Computed values

SrY4Pt4 (C2/m)
functional: r2SCAN
mean Y–neighbor distance (4 nearest neighbors): 2.931 Å
mean Sr–neighbor distance (4 nearest neighbors): 3.179 Å